DFT results

* PdBiSb [F-43m]: r2SCAN+rVV10 ε2^inter(3 eV) 9.1, ε2^inter(5 eV) 11
* Ti4NiZn5 [P4/mmm]: DFT (r2SCAN) ε2^inter(0.5 eV) 57, ε2^inter(0.75 eV) 40, ε2^inter(1 eV) 27, ε2^inter(1.25 eV) 21, ε2^inter(1.5 eV) 21, ε2^inter(2 eV) 16
* YVFe2 [P4/mmm]: DFT (r2SCAN) ε2^inter(0.5 eV) 73, ε2^inter(0.75 eV) 41, ε2^inter(1 eV) 31, ε2^inter(1.25 eV) 31, ε2^inter(1.5 eV) 29, ε2^inter(2 eV) 23
* BaMg2Ge2 [P4/nmm]: DFT (r2SCAN) ε2^inter(0.5 eV) 21, ε2^inter(0.75 eV) 10, ε2^inter(1 eV) 6.2, ε2^inter(1.25 eV) 4.6, ε2^inter(1.5 eV) 5.0, ε2^inter(2 eV) 9.7
* Ta2NbC3 [Immm]: DFT (r2SCAN) ε2^inter(3 eV) 6.7, ε2^inter(5 eV) 14
* Ti3Zn4 [R-3]: DFT (r2SCAN) ε2^inter(0.5 eV) 57, ε2^inter(0.75 eV) 38, ε2^inter(1 eV) 28, ε2^inter(1.25 eV) 28, ε2^inter(1.5 eV) 28, ε2^inter(2 eV) 21
* V3WCr2 [P4/mmm]: DFT (r2SCAN) ε2^inter(3 eV) 27, ε2^inter(5 eV) 12
* Ti3IrAl2C [Fd-3m]: DFT (r2SCAN) ε2^inter(0.5 eV) 114, ε2^inter(0.75 eV) 52, ε2^inter(1 eV) 34, ε2^inter(1.25 eV) 25, ε2^inter(1.5 eV) 20, ε2^inter(2 eV) 17
* Y6As2PTe3 [C2/m]: r2SCAN+rVV10 ε2^inter(0.5 eV) 17, ε2^inter(0.75 eV) 6.2, ε2^inter(1 eV) 2.8, ε2^inter(1.25 eV) 1.8, ε2^inter(1.5 eV) 6.6, ε2^inter(2 eV) 4.5
* Ti4SnSiC2 [P-6m2]: DFT (r2SCAN) ε2^inter(0.5 eV) 41, ε2^inter(0.75 eV) 28, ε2^inter(1 eV) 28, ε2^inter(1.25 eV) 21, ε2^inter(1.5 eV) 19, ε2^inter(2 eV) 17
* Y4InTe3 [Cmmm]: r2SCAN+rVV10 ε2^inter(0.5 eV) 14, ε2^inter(0.75 eV) 16, ε2^inter(1 eV) 17, ε2^inter(1.25 eV) 14, ε2^inter(1.5 eV) 11, ε2^inter(2 eV) 9.0
* Tl3BiSe4 [R-3m]: r2SCAN+rVV10 ε2^inter(0.5 eV) 1.1, ε2^inter(0.75 eV) 4.1, ε2^inter(1 eV) 28, ε2^inter(1.25 eV) 14, ε2^inter(1.5 eV) 13, ε2^inter(2 eV) 14
* Ba2Pd5In4 [Fmmm]: DFT (r2SCAN) ε2^inter(0.5 eV) 77, ε2^inter(0.75 eV) 67, ε2^inter(1 eV) 37, ε2^inter(1.25 eV) 22, ε2^inter(1.5 eV) 15, ε2^inter(2 eV) 10
* Li6MgPb2 [P-3m1]: DFT (r2SCAN) ε2^inter(3 eV) 16, ε2^inter(5 eV) 4.0
* Sc4Cu3Ga [R-3m]: DFT (r2SCAN) ε2^inter(3 eV) 9.8, ε2^inter(5 eV) 11
* HfV3C2As2 [P3m1]: DFT (r2SCAN) ε2^inter(3 eV) 12, ε2^inter(5 eV) 13
* NiRhGe [Pnma]: DFT (r2SCAN) ε2^inter(3 eV) 15, ε2^inter(5 eV) 8.2
* VW7 [P4/mmm]: DFT (r2SCAN) ε2^inter(0.5 eV) 18, ε2^inter(0.75 eV) 23, ε2^inter(1 eV) 30, ε2^inter(1.25 eV) 32, ε2^inter(1.5 eV) 30, ε2^inter(2 eV) 24
* Mn6Ga2C [P4/mmm]: DFT (r2SCAN) ε2^inter(0.5 eV) 34, ε2^inter(0.75 eV) 26, ε2^inter(1 eV) 23, ε2^inter(1.25 eV) 31, ε2^inter(1.5 eV) 23, ε2^inter(2 eV) 18
* Ca3Cu2Ga7 [R-3m]: DFT (r2SCAN) ε2^inter(0.5 eV) 88, ε2^inter(0.75 eV) 49, ε2^inter(1 eV) 38, ε2^inter(1.25 eV) 36, ε2^inter(1.5 eV) 26, ε2^inter(2 eV) 19
* β-ErH2 [Fm-3m]: DFT (r2SCAN) ε2^inter(0.5 eV) 0.00, ε2^inter(0.75 eV) 0.00, ε2^inter(1 eV) 0.00, ε2^inter(1.25 eV) 0.00, ε2^inter(1.5 eV) 0.00, ε2^inter(2 eV) 0.00
* SrCaAu4Sn2 [R-3m]: DFT (r2SCAN) ε2^inter(0.5 eV) 89, ε2^inter(0.75 eV) 77, ε2^inter(1 eV) 61, ε2^inter(1.25 eV) 37, ε2^inter(1.5 eV) 24, ε2^inter(2 eV) 12
* ThCuIn [F-43m]: DFT (r2SCAN) ε2^inter(0.5 eV) 32, ε2^inter(0.75 eV) 27, ε2^inter(1 eV) 24, ε2^inter(1.25 eV) 23, ε2^inter(1.5 eV) 26, ε2^inter(2 eV) 18
* RhInSb [F-43m]: DFT (r2SCAN) ε2^inter(0.5 eV) 17, ε2^inter(0.75 eV) 19, ε2^inter(1 eV) 18, ε2^inter(1.25 eV) 16, ε2^inter(1.5 eV) 14, ε2^inter(2 eV) 17
* Y5Ag2Bi [I4/mcm]: DFT (r2SCAN) ε2^inter(3 eV) 8.5, ε2^inter(5 eV) 7.0
* Fe2Pt3Ag [P4/mmm]: DFT (r2SCAN) ε2^inter(3 eV) 15, ε2^inter(5 eV) 5.9
* Nb3PN [Cmcm]: DFT (r2SCAN) ε2^inter(3 eV) 17, ε2^inter(5 eV) 8.0
* CrFe2Pt [I4/mmm]: DFT (r2SCAN) ε2^inter(3 eV) 25, ε2^inter(5 eV) 7.3
* ScNbMo4 [F-43m]: DFT (r2SCAN) ε2^inter(0.5 eV) 23, ε2^inter(0.75 eV) 28, ε2^inter(1 eV) 44, ε2^inter(1.25 eV) 53, ε2^inter(1.5 eV) 51, ε2^inter(2 eV) 41
* MgPd6Sn [P4/mmm]: DFT (r2SCAN) ε2^inter(3 eV) 12, ε2^inter(5 eV) 5.5
* Mg3Ag [Pmmn]: DFT (r2SCAN) ε2^inter(0.5 eV) 32, ε2^inter(0.75 eV) 14, ε2^inter(1 eV) 15, ε2^inter(1.25 eV) 26, ε2^inter(1.5 eV) 56, ε2^inter(2 eV) 20
* CaLa2Zn4Si4 [Immm]: DFT (r2SCAN) ε2^inter(0.5 eV) 23, ε2^inter(0.75 eV) 23, ε2^inter(1 eV) 21, ε2^inter(1.25 eV) 17, ε2^inter(1.5 eV) 19, ε2^inter(2 eV) 21